Computed values

| formula | space group | method | result |
|---|---|---|---|
| Sn4IrCo | P4/mmm, tetragonal | DFT (r2SCAN) | shear modulus 41.0 GPa; Young's modulus (Y) 110 GPa; Poisson's ratio 0.34; density ρ 9.83 g/cm3; bulk modulus B 117 GPa; universal anisotropy factor A_U 0.09 |
| ZrTlS2F | P2_1/m, monoclinic | r2SCAN shifted to the HSE06 gap | long-wavelength limit of the optical refractive index n_∞ 2.47; optical permittivity ε_opt 6.10; real refractive index (589 nm) 2.73; birefringence in the long-wavelength limit 0.452; birefringence at 589 nm 0.679; E_onset (direct absorption, α = 1/μm) 2.33 eV |
| Ir4LaB4 | P4_2/n, tetragonal | DFT (r2SCAN) | volume-specific absorption cross-section σ_abs/V of a small sphere in H₂O (400–700 nm) 11 μm²/μm³; volume-specific absorption cross-section σ_abs/V of a small sphere in H₂O (700–1350 nm) 4.9 μm²/μm³ |
| BaCuAmO5B | P4bm, tetragonal | r2SCAN shifted to the HSE06 gap | real part of the refractive index at 589 nm with the electric field perpendicular to c 2.59; refractive index along the c axis at 589 nm 2.01 |
| ULiRb2Cl6 | Fm-3m, cubic | r2SCAN+U | U local moment 2.70 Bohr magnetons |
| RuLaH5 | P2_1/m, monoclinic | DFT (r2SCAN) | ε″ (interband, 0.5 eV) 5.4; ε″ (interband, 0.75 eV) 6.4; ε″ (interband, 1 eV) 7.6; ε″ (interband, 1.25 eV) 6.0; ε″ (interband, 1.5 eV) 5.9; ε″ (interband, 2 eV) 4.5 |
| SnRhTa6 | Pm-3, cubic | DFT (r2SCAN) | Ta-site V_zz -13.8 ×10²¹ V/m²; EFG asymmetry (Ta) 0.59; absolute value of the nuclear quadrupole coupling constant of tantalum 1061 MHz; frequency of the uppermost Ta NQR line 219 MHz; Rh-site V_zz 0.00 ×10²¹ V/m²; Sn-site V_zz 0.00 ×10²¹ V/m² |
| rhombohedral trimethylindium (C3H9In) | - | hybrid DFT (HSE06) | calculated E_g (direct) 5.06 eV; calculated band gap with SOC 5.01 eV |
| Al8Fe4Tb | I4/mmm, tetragonal | DFT (r2SCAN) | elastic tensor component C11 280 GPa; elastic tensor component C12 35.2 GPa; elastic tensor component C13 42.8 GPa; elastic tensor component C33 267 GPa; elastic tensor component C44 71.5 GPa; elastic tensor component C66 78.2 GPa |
| K5ThF9 | Cmc21 | DFT (r2SCAN) | effective mass of electrons along the crystallographic c axis 0.58 m₀; effective electron mass in the a direction 0.63 m₀; electron m* (∥ b) 0.63 m₀ |
| CoCd3Cl8 | R-3m, rhombohedral | r2SCAN+U+rVV10 | mean atomic volume 23.8 A^3/atom |
| In2Zn3F8 | C2/m, monoclinic | r2SCAN+rVV10 | mean atoms-in-molecules (AIM) basin volume for Zn 8.6 Å³; mean atoms-in-molecules (AIM) basin volume for In 35.0 Å³; mean atoms-in-molecules (AIM) basin volume for F 14.6 Å³ |